Task: estimate the HSE12 result for TlAlPo2(101) (I4/mcm) (d_slab = 8.1 Å).
Answer: calculated lowest direct bandgap 1.747 eV

Q: What does HSE06 give for SnGeO4(001) (C2/m) (d_slab = 22.3 Å)?
A: The calculated lowest direct bandgap is 4.164 eV.

Task: estimate the PBEsol result for the (010) surface of CuHg2InSe4 (Cm) (6.3 Å film).
Answer: calculated lowest direct bandgap 0.639 eV

Task: estimate the HISS result for Cd3Zn2S3Se2(100) (Imm2) (d_slab = 8.1 Å).
Answer: calculated lowest direct bandgap 2.892 eV